Calculations on GeAs₂O₇ [No. 4] with r2SCAN+rVV10 yield a vertical energy gap from the conduction band edge to the next band up of 2.18 eV, a minimum splitting between the top two valence bands near the VBM of 0.00 eV, a smallest principal effective mass of holes of 3.15 mₑ, a hole effective mass in the heaviest direction of 11.04 mₑ, an abs(Ev↑ − Ev↓) of 0.00 eV and a splitting between the top two valence bands at the VBM of 0.18 eV. With r2SCAN+rVV10, we obtain for La₂RuIr₃ [No. 164] a B0 of 184 GPa. With r²SCAN, we obtain for Ti₂Ru₈AlSi₅ [No. 123] a B0 of 269 GPa. Calculations on KBa₆Sr₈Gd(O₂)₁₆ [No. 1] with r²SCAN (remark: the magnetic order is undecided) yield a net magnetic moment μ of 0.15 μ_B/atom. With r2SCAN+rVV10, we obtain for Bi₁₅MoAs₈S₁₂ [No. 156] (remark: the magnetic order is undecided) a largest site-resolved magnetic moment of 1.94 Bohr magnetons, a net magnetization of 0.04 T and an E(lowest non-FM order) − E(FM) of 0.0 meV per magnetic atom. With r²SCAN, we obtain for AuAl₃₆B₁₁N₄₈ [No. 1] a calculated band gap of 0.59 eV. With r²SCAN, we obtain for the (0001) surface of SrHf2TiN4 [R-3m] an E_vac − EF of 3.20 eV. Calculations on Gd₂LuYSi₂O₁₀ [No. 2] with r²SCAN yield an E_form of -3.60 eV per atom.